DFT results

| compound | theory | remark | thermodynamic threshold (T = 0 K) [eV] |
|---|---|---|---|
| the gas-phase dissociative ionization e⁻ + RuO3F2 → RuO3F⁺ + F + 2 e⁻ | PBE0-D3(BJ)//ωB97X-D3(BJ) | not checked against measurements; the double hybrid and the other functionals disagree | 12.16 |